DFT results

O in an interstitial site at the NiAl(110)–Ru(0001) coincidence boundary, one solute per 0.93 nm² of interface, lattice-matched at 8:15 surface cells with a 30° twist, mismatch strain of -0.2% and -2.2% taken up by Ru by DFT-r2SCAN (remark: not checked against measurements; an idealized interface, with no sites tried inside the Ru; the conductor would break within itself first) → free-surface segregation energy (interstitial, bulk NiAl reference, solute on the NiAl fracture face, negative = binding) -2.66 eV
amorphous In-Ga-Zn oxide (In:Ga:Zn = 2:1:1), O atom (bonded to 1 In, 1 Ga and 2 Zn at 1.91 to 2.16 Å), defect-free, quenched sample 3 by LAK on r2SCAN geometries (remark: such values missed their lab check; a learned potential made the glass) → C_Q(¹⁷O) -2.87 MHz
the aqueous cleavage of the Si-N bond of Si(OH)3-NHSiH3 (a cluster model of silicon nitride) by OH⁻, 3 further explicit waters, etchant at 1 mol/L, associative path by PBE0-D3(BJ)/SMD//B3LYP-D4 (remark: this method missed its lab check) → G_rel of the reactant complex (RC) at 25 °C, with the infinitely separated reactants set to zero -14.0 kJ mol⁻¹, ΔG_TS1 relative to the sum of the isolated reactants (Si–O bond making, T = 25 °C) 41.3 kJ mol⁻¹, free energy of intermediate 1 (adduct) at 25 °C with respect to the separated reactants 17.5 kJ mol⁻¹, Gibbs free energy of the second transition state (H transfer) relative to the separated reactants at 25 °C 45.8 kJ mol⁻¹, G_rel of intermediate 2 (adduct, 25 °C, reference: reactants at infinite separation) 36.7 kJ mol⁻¹, Gibbs energy ΔG of the Si–N bond-breaking transition state TS3 at 25 °C referenced to infinitely separated reactants 36.9 kJ mol⁻¹
4H-SiC (P63mc), vacancy of Si next to a vacancy of Si, on the hexagonal site of Si and the quasi-cubic site of Si, net spin 6 μB at charge -2 and 5 μB at charge -3, in a metastable form at charge -2 and -3 by DFT-r2SCAN (remark: the same atoms are lower as another defect; the pair isn't bound at some charges; such values missed their lab check) → Franck–Condon shift dFC in charge state -2, from the geometry of charge state -3 0.27 eV, mean number of phonons emitted (Huang–Rhys factor) on relaxing in charge state -2 from the charge -3 geometry 3.8, effective harmonic phonon energy of the q = -2 potential energy curve in the -2/-3 configuration coordinate diagram 60 meV, Franck–Condon shift dFC in charge state -3, from the geometry of charge state -2 0.24 eV, mean number of phonons emitted (Huang–Rhys factor) on relaxing in charge state -3 from the charge -2 geometry 3.1, effective harmonic phonon energy of the q = -3 potential energy curve in the -2/-3 configuration coordinate diagram 61 meV
a-InGaZnO4 functionalized with OH at 6.9 groups/nm², surface Ga atom (bonded to 3 O, and to C of the adsorbate; 2.0 Å below the adsorbate-free surface's top heavy atom) beside reacted AlEt3 (split into C4H10Al (on O) and C2H5 (on Ga)), coverage 0.86 × 10¹⁴ cm⁻² by r2SCAN ΔSCF on r2SCAN+rVV10 geometries (remark: its lab check passed, but had no case like this; one small patch, and a learned potential made the glass; the surface is metastable, as it has a lower form; its calibration, in a metal, may not carry over; other products may be lower) → Ga 2p3/2 core ionization energy (relative to the vacuum level of the surface with no adsorbate, calibrated using one experimental peak) 1121.61 eV
cobalt at the Σ13 (320) symmetric tilt boundary about the [001] axis in fcc copper, Cu-site substitution, solute areal density 1.45 nm⁻² by r2SCAN + Landauer transport (remark: this method missed its lab check on pure metals' clean boundaries; the solute hardly binds there; the solute's site lies off the boundary plane; the functionals differ widely on the added resistance; what a magnetic solute adds depends strongly on the functional; may not be converged) → added area-specific resistance vs. the undoped boundary 0.016 fΩ m², areal resistance 0.134 fΩ m², average electron reflection coefficient 13.5 %, conductance per area from the Landauer formula 1.008 ×10¹⁵ S/m²
isolated neutral O–I atom pair, lowest-lying state found, unrestricted orbitals by scalar-relativistic r2SCAN → net number of unpaired electrons at 0.5 Å 1, net number of unpaired electrons at 0.6 Å 1, net number of unpaired electrons at 0.7 Å 1, net number of unpaired electrons at 0.8 Å 1, net number of unpaired electrons at 0.9 Å 1, net number of unpaired electrons at 1 Å 1
gas-phase dissociative ionization e⁻ + AlH3(OMe2) → AlH3 + Me2O⁺ + 2 e⁻ by ωB97M-V//ωB97X-D3(BJ) (remark: not checked against measurements) → thermodynamic threshold (T = 0 K) 10.70 eV
Si(001)-(2×1) with H on the surrounding sites and one P atom in the nearest non-bonded equivalent top-layer site, reaction Si2H6(g) → SiH3* + SiH3* (dissociative adsorption) at the two atoms of one dimer (bare Si and bare Si), P not H-terminated, 2.36 nm² slab cell by r2SCAN+rVV10 → Si-Si distance at the transition state (a bond that the reaction forms, shorter of two) 2.56 Å, Si-Si distance at the transition state (a bond that the reaction forms, longer of two) 2.93 Å, TS bond length of the Si–Si bond that is cleaved 2.43 angstrom, lower limit of the transition-state imaginary frequency 217 cm^-1
AlN (aluminum nitride), C dopant on a N site (C(N)), charge +2, spin 1/2, about Cs symmetry, nucleus: Al with 3 N at 1.81 Å and 1 C at 2.00 Å, 2.0 Å from the atom with the most spin by DFT-HSE06 (remark: this charge is never the stable one; the ground state is unsure) → ²⁷Al quadrupolar coupling constant 18.7 MHz, EFG asymmetry parameter η 0.52, site spin magnetisation (Voronoi-cell integration) -0.002 electrons, s-orbital spin population in the atom's PAW sphere -0.001 electrons, net p-electron spin within the atom's projector augmented-wave sphere -0.004 electrons
the gas-phase reaction Sn(OiPr)4 → Sn(OH)(OiPr)3 + propene by r2SCAN-D4//PBE0-D3(BJ) (remark: not checked against measurements) → one-step activation enthalpy at 298 K 223.5 kJ mol⁻¹
pair of bare Ru(0001) and, as its reference, amorphous SiO2 with 4.1 OH/nm², initial uptake of bis(cyclopentadienyl)ruthenium after the inhibitor bis(dimethylamino)dimethylsilane (100 Pa; a layer with a one-molecule gap in each cell wherever it stays), P_prec = 10 Pa by transition-state theory on rev-vdW-DF2//r2SCAN+rVV10 (no better than guessing on published processes) (remark: this method missed its lab check on sticking probabilities; first steps on ideal surfaces, not a film's selectivity; one patch of a glass that a learned potential made; the slab has a lower form; this approach missed its lab check on selectivity; uptake on Ru(0001) is rough; uptake on SiO2 may be too high) → log10 of the uptake selectivity for Ru(0001) over SiO2 (ratio of rates) at 150 °C 25.8, log10 of the uptake selectivity for Ru(0001) over SiO2 (ratio of rates) at 250 °C 21.6
amorphous In-Ga-Zn oxide (In:Ga:Zn = 1:1:4), O atom (bonded to 1 Ga and 2 Zn; 2.69 Å from the defect) at an O vacancy (charge 0; the missing O was bonded to 1 In and 3 Zn; nearest metals Zn at 1.5 Å, Zn at 1.7 Å, Zn at 1.8 Å, In at 2.3 Å and Zn at 3.3 Å) by DFT-r2SCAN (remark: such values missed their lab check; a learned potential made the glass) → C_Q(¹⁷O) 5.01 MHz, EFG asymmetry parameter η 0.67
wurtzite BeO (#186), F(i) diffusion, path: the lowest for long-range travel within one plane, charge -1 by DFT-PBEsol (remark: not checked against measurements) → migration energy 0.51 eV
gaseous HfCp(OH)2⁻, singlet, anion of: (cyclopentadienyl)dihydroxohafnium by ωB97X-D3(BJ) → Hirshfeld charge of the hafnium atom 0.14 e, Hirshfeld charge on the Cp ligand -0.43 e, Hirshfeld charge on each OH ligand -0.35 e
amorphous Al2O3 with 7.2 OH per nm², bis(ethylcyclopentadienyl)ruthenium adsorbed on a full inhibitor layer of acetic acid (bound by AcOH + OH* → C2H3O2* + H2O; 5.4 per nm²), 1.11 nm² cell by ωB97M-V//r2SCAN+rVV10 (remark: not checked against measurements; crowded by its periodic images; one patch of a glass that a learned potential made; the reference layer relaxed to a lower form; the slab has a lower form) → adsorption energy of the intact molecule, negative when bound -0.92 eV
a-Al2O3/a-InGaZnO4 stack, interstitial H (charge +1; 4.7 Å into the amorphous InGaZnO4 from the interface; nearest its centre are H at 0.0 Å, O at 1.0 Å and O at 1.7 Å) in a stack by PBEsol on HSE06 geometries (remark: atoms' shifts narrowly missed their lab check; one small model of the interface; includes a wider rearrangement of the stack) → defect-induced O 1s BE shift in the initial-state approximation (one atom, 1.0 Å from the defect center) 0.83 eV, defect-induced O 1s BE shift in the initial-state approximation (one atom, 1.7 Å from the defect center) -0.05 eV, defect-induced Ga 2p BE shift in the initial-state approximation (one atom, 2.3 Å from the defect center) 0.44 eV, defect-induced Zn 2p BE shift in the initial-state approximation (one atom, 2.6 Å from the defect center) 0.41 eV, defect-induced In 3d BE shift in the initial-state approximation (one atom, 2.6 Å from the defect center) 0.43 eV, defect-induced Ga 2p BE shift in the initial-state approximation (one atom, 2.7 Å from the defect center) 0.08 eV
surface dissociation step AlHF2* + * → AlHF* + F* on Al/Co-terminated CoAl(110) by r2SCAN+rVV10//rev-vdW-DF2 (remark: the same calculation in rev-vdW-DF2 missed its lab check; the slab's lower magnetic state isn't used) → Ea from the adsorbed reactant 0.63 eV, ETS − E(gas-phase reactant) -2.42 eV
one Mg adatom on freestanding monolayer h-BN with a ring vacancy of six atoms whose 6 edge atoms each bear one H, activated state for permeation through the membrane by r2SCAN+rVV10 → out-of-plane distance from the centre plane of the sheet 0.04 angstrom, electrons lost by Mg according to Bader charge analysis 0.88 e, Hirshfeld atomic spin moment, Mg 0.13 Bohr magnetons, net magnetic moment (spin) 0 Bohr magnetons, minimum Mg–N distance 2.22 angstrom, minimum Mg–B distance 2.44 angstrom
the gas-phase oxidative addition Co(CH2CHCH2)(CO)2 + Si2H6 → Co(CH2CHCH2)(SiH3)2(CO)2 by r2SCAN-D4//ωB97X-D3(BJ) (remark: the same calculation in ωB97M-V missed its lab check on activation energies) → enthalpic barrier at 298 K from infinitely separated reactants along the singlet reaction path 22.8 kJ mol⁻¹
bare Ir(111), C atom (in C2H5; bonded to 3 H and C) of reacted ZnEt2 (split into C2H5Zn (on Ir) and C2H5 (on Ir)), coverage 0.98 per nm² by RPBE ΔSCF on r2SCAN+rVV10 geometries (remark: its lab check passed, but had no case like this; other products may be lower) → EB(C 1s) (EF = 0, calibrated to one experimental line) 283.53 eV
a-In–Ga–Zn–O with cation ratio In:Ga:Zn = 3:1:2, O atom (bonded to 2 In and 1 Ga; to 2 In, 1 Ga and 1 Zn without the defect; 3.48 Å from the defect) at an O vacancy (charge +2; the missing O was bonded to 1 In, 1 Ga and 2 Zn; nearest metals Zn at 2.0 Å, Zn at 2.3 Å, In at 2.6 Å, Ga at 2.6 Å and In at 3.3 Å) by DFT-r2SCAN (remark: such values missed their lab check; a learned potential made the glass) → C_Q(¹⁷O) 5.00 MHz, EFG asymmetry parameter η 0.19
a-SiO2 with 4.1 Si-CH3 groups/nm², etch step (*O)2Si(CH3)2 + HF(g) + HF(g) → (*O)2SiF(CH3) + CH4(g) + HF(g) (HF replacing CH3, with a second HF as the proton's relay), Si site with initial bond lengths Si-O 1.64, 1.65 Å and Si-C 1.84, 1.85 Å, breaking the 1.85 Å bond, 1.45 nm² cell by transition-state theory on rev-vdW-DF2//r2SCAN+rVV10 (remark: r2SCAN+rVV10 missed its lab check on barriers; may include the release of crowding strain; one patch of a glass that a learned potential made; one site of one small amorphous model) → log10 of the forward rate constant (s⁻¹) at 25 °C, starting from the adsorbed reactant -19.1, log10 of the forward rate constant (s⁻¹) at 250 °C, starting from the adsorbed reactant -6.0, log10 of the forward rate constant (s⁻¹) at 600 °C, starting from the adsorbed reactant 1.0
gaseous W(C2Me2)(CO)5, C2Me2: 2-butyne by PBE0-D3(BJ) → shortest W-C distance, centre to ligand 1.987 angstrom, longest W-C bond length, centre to ligand 2.426 angstrom, IAO charge on the central W 0.27 e, net Bader charge on the W center 1.52 e
the gas-phase dissociative ionization e⁻ + BHEt2 → BHEt + C2H5⁺ + 2 e⁻ by PBE0-D3(BJ)//ωB97X-D3(BJ) (remark: not checked against measurements) → thermodynamic threshold (T = 0 K) 12.32 eV
reaction SiCl3(O2CH)(g) + e⁻ → SiCl3⁻(g) + O2CH(g) by PBE0-D3(BJ)//ωB97X-D3(BJ) (remark: not checked against measurements) → thermodynamic threshold (T = 0 K) 1.93 eV
the gas-phase reaction SiCl3OCH(CH2N(CH3)2)(CH3) → SiCl3OCH(CH2NCH3)(CH3) + CH3 by a collision-limit estimate on PBE0-D3(BJ) with Lindemann falloff (remark: not checked against measurements) → lg(k_upper / s⁻¹) at 300 °C, 100 Pa of N2 -8.5
baddeleyite-type HfO2, Hg dopant on a Hf site (Hg(Hf)), minimum-energy configuration at every charge state by DFT-HSE06 (remark: not checked against measurements) → double acceptor level (-/2-) above Ev 1.42 eV, dε(-1/-2)/dP, referenced to the VBM 13 meV/GPa, pressure coefficient of the energy separation from the (-1/-2) level up to the CBM -13 meV/GPa
(101)[010] symmetric tilt GB of θ-CuAl2 with an interstitial N solute, 1 solute atom per 0.92 nm² by RPBE (remark: not checked against measurements; a lower structure of the clean boundary exists) → ΔW_sep per solute atom (Rice-Wang), solute at the most stable site of either fracture surface, negative for embrittlement 0.46 eV
homogeneous gas-phase silylation step MoO2F2 + SiH4 → MoO2(SiH3)F + HF by ωB97X-D3(BJ) (remark: a species has a lower, rearranged form) → ΔS_rxn at 298 K and 1 bar 17.2 J/(mol K), vibrational zero-point term in ΔrH 0.6 kJ mol⁻¹
a-In–Ga–Zn–O with cation ratio In:Ga:Zn = 5:1:6, O atom (bonded to 3 In; 2.50 Å from the defect) at an O vacancy (charge 0; the missing O was bonded to 2 In, 1 Ga and 1 Zn; nearest metals Ga at 1.6 Å, In at 1.8 Å, Zn at 2.3 Å, In at 2.7 Å and In at 3.5 Å) by DFT-r2SCAN (remark: such values missed their lab check; a learned potential made the glass) → C_Q(¹⁷O) 4.48 MHz, EFG asymmetry parameter η 0.42
Al(CH3CH(CH3)O)(C2H5) adsorbed on Al-terminated Al3Ti(110) by rev-vdW-DF2 (remark: this method missed its lab check) → E_form using solid Al and CH4, H2O and H2 gases as references 0.92 eV